crystal  system  method  remark  sum of the two in-plane components of the infrared intensity per cell [km/mol]
OH-terminated amorphous SiO2 (4.1 OH nm⁻²)  band of the Si-O stretch of OH bonded to Si (one mode per cell) at the reacting site after the step O-H* + SiPh(OMe)3 → O-SiPh(OMe)2* + MeOH, 1.5 nm² surface cell  DFT (PBEsol)  not checked against measurements; one small patch, and a learned potential made the glass; the product may have lower forms; rough, from few k-points  150